a test of r2SCAN+U+rVV10's magnetic order (no splitting calculated) run on TlVBr₃ in P6₃/mmc, No. 194 finished: HSE06 mean altermagnetic band splitting = 0.000 eV
r2SCAN run on CrVO4-type InPO4 in Cmcm finished: density ρ = 4.78 g/cc, E_compound − E_competing phases = -60 meV/atom, cohesive energy (E_coh) = 5.11 eV per atom [observed: density 4.9 g/cm³ (orthorhombic, 298 K)]
r2SCAN+rVV10 run on Zr₂IBr₃ in P2₁/m, No. 11 finished: density ρ = 5.53 g/cc, E_compound − E_competing phases = 31 meV/atom, cohesive energy (E_coh) = 4.34 eV per atom
r2SCAN+U run on LiNiFe₄O₈ in C2/m, No. 12 finished: volume = 10.2 Å^3/atom
PBE run on HfSe2 in P63mc finished: volume = 29.6 Å^3/atom
PBEsol run on Ti₂Ge₃O₁₀ in Cm, No. 8 finished: volume = 9.8 Å^3/atom
r2SCAN+U run on KLi₂MnF₆ in P-3, No. 147 (remark: the magnetic order is undecided) finished: total magnetic moment per atom = 0.40 μB/atom
r2SCAN run on Lu₂PbTe in R-3m, No. 166, no spin finished: bulk modulus B = 57 GPa